Calculated properties

(101) surface of α-cristobalite SiO₂ with a single-silanol density of 4.9 nm⁻², etch step (*O)TiF3 + H2O(g) → *OH + TiF3(OH)(g) (H2O breaking the last Ti-O back bond; once the site has reacted with 2 HF; Ti in place of the reacting Si atom; the site also has a dative bond to *OH), supercell cross-section 1.63 nm²
functional: r2SCAN+rVV10
ΔE_ZPE of adsorption into the pre-reaction state: 0.09 eV
ZPE correction to the reaction energy (separated reactants → separated products): -0.03 eV

baddeleyite-type HfO₂, Br_{O}, charge -1, on the O site with 3 Hf at 2.04 to 2.14 Å, atom: O with 3 Hf at 2.01 to 2.20 Å and 1 Br at 2.60 Å, 2.6 Å from the defect
functional: r²SCAN
net Bader charge on O in the ground state: -1.29 e
change in O Bader charge relative to the perfect crystal: 0.00 e